DFT results

- hydroxylated bixbyite In$_2$O$_3$(111) slab with 3.4 OH_br per nm² plus 0.6 adsorbed HCl per nm², in-plane supercell area: 1.78 nm2: r2SCAN+rVV10 (remark: a rebuilt layer, which a real surface needn't reach) mean Bader charge of added H bonded to 1 O 0.65 e, average H-O distance for added H with 1 bonded O neighbors 1.027 Å
- initially clean, siloxane-terminated α-quartz SiO$_2$(0001) surface after adsorption of 3.5 HCl molecules per nm², in-plane supercell area: 1.44 nm2: r2SCAN+rVV10 (remark: a rebuilt layer, which a real surface needn't reach) mean Bader charge of added Cl bonded to 1 Si -0.78 e, average Cl-Si distance for added Cl with 1 bonded Si neighbors 2.049 Å
- reconstructed bare β-Ga$_2$O$_3$(010) after substitution of Br for O (5.1 O sites per nm², 2 Br per site), in-plane supercell area: 1.37 nm2: r2SCAN+rVV10 (remark: a rebuilt layer, which a real surface needn't reach) mean Bader charge of added Br bonded to 1 Ga -0.49 e, average Br-Ga distance for added Br with 1 bonded Ga neighbors 2.288 Å
- Cl-substituted rutile TiO$_2$(110) (initially bare, 0.9 O/nm² replaced, 2 Cl per O), in-plane supercell area: 1.15 nm2: r2SCAN+rVV10 (remark: a rebuilt layer, which a real surface needn't reach; sensitive to the slab's thickness) mean Bader charge of added Cl bonded to 2 Ti -0.63 e, average Cl-Ti distance for added Cl with 2 bonded Ti neighbors 2.455 Å
- initially bare amorphous HfO2, after adsorbing 2.5 HF per nm², 1.20 nm² cell: r2SCAN+rVV10 (remark: a rebuilt layer, which a real surface needn't reach; one patch of a glass that a learned potential made) mean Bader charge of added H bonded to 1 O 0.59 e, average H-O distance for added H with 1 bonded O neighbors 0.963 Å
- Si(110):H with one H on every top-layer Si atom, after uptake of 4.8 HF per nm², in-plane supercell area: 1.25 nm2: r2SCAN+rVV10 (remark: a rebuilt layer, which a real surface needn't reach) mean Bader charge of added H bonded to 1 Si -0.67 e, average H-Si distance for added H with 1 bonded Si neighbors 1.484 Å
- AlN(10-10), with one OH on each top Al and one H on each top N, after adsorbing 4.3 HF per nm², in-plane supercell area: 0.93 nm2: r2SCAN+rVV10 (remark: a rebuilt layer, which a real surface needn't reach; the starting surface has a lower form) mean Bader charge of added H bonded to 1 N 0.40 e, average H-N distance for added H with 1 bonded N neighbors 1.025 Å
- fluorinated wurtzite-phase ZnO(10-10) in a rearranged configuration with surface fluorine, at an adsorbed HF loading of 0.7/nm², in-plane supercell area: 1.34 nm2: r2SCAN+rVV10 (remark: a rebuilt layer, which a real surface needn't reach) mean net Bader charge on added F coordinated to 3 Zn and lying more than 0.6 Å below at least one of them -0.79 e, average distance between added F and its bonded Zn neighbors (3 in all, at least one more than 0.6 Å above it) 2.109 Å
- initially bare amorphous InGaZnO4, after adsorbing 0.9 HF per nm², 1.16 nm² cell: r2SCAN+rVV10 (remark: one patch of a glass that a learned potential made) mean Bader charge of added H bonded to 1 O 0.61 e, average H-O distance for added H with 1 bonded O neighbors 0.975 Å
- initially bare MgO(100), after replacing 2.8 O per nm² by 2 Cl each, 1.41 nm² cell: r2SCAN+rVV10 (remark: a rebuilt layer, which a real surface needn't reach) mean Bader charge of added Cl bonded to 2 Mg -0.87 e, average Cl-Mg distance for added Cl with 2 bonded Mg neighbors 2.429 Å
- (0001) face of β-Si$_3$N$_4$ (6.0 NH$_2$ + 6.0 NH per nm²) after adsorption of 1.3 HF per nm², in-plane supercell area: 1.50 nm2: r2SCAN+rVV10 mean Bader charge of added H bonded to 1 N 0.37 e, average H-N distance for added H with 1 bonded N neighbors 1.015 Å
- restructured amorphous Al$_2$O$_3$ bearing OH groups, of which 5.4 per nm² have been replaced with bromine, in-plane supercell area: 1.11 nm2: r2SCAN+rVV10 (remark: a rebuilt layer, which a real surface needn't reach; one patch of a glass that a learned potential made) mean Bader charge of added Br bonded to 1 Al -0.79 e, average Br-Al distance for added Br with 1 bonded Al neighbors 2.288 Å
- Si0.5Ge0.5(100)-(2×1), with one H on each dimer atom, after adsorbing 3.3 HCl per nm², 1.23 nm² cell: r2SCAN+rVV10 (remark: a rebuilt layer, which a real surface needn't reach; one random arrangement of the alloy) mean Bader charge of added Cl bonded to 1 Si -0.77 e, average Cl-Si distance for added Cl with 1 bonded Si neighbors 2.052 Å
- initially bare bixbyite Y$_2$O$_3$(111) surface after replacement of 1.5 O/nm² with Cl (2 Cl per O replaced), in-plane supercell area: 1.94 nm2: r2SCAN+rVV10 mean Bader charge of added Cl bonded to 3 Y -0.79 e, average Cl-Y distance for added Cl with 3 bonded Y neighbors 2.842 Å